{"formula": "NiCuAl2", "sg": "Imm2", "xc": "EAM (force field)", "remark": "doubtful: it relaxed to a cell whose proportions differ from the given one's by over 8%", "V/N [Å³/atom]": 14}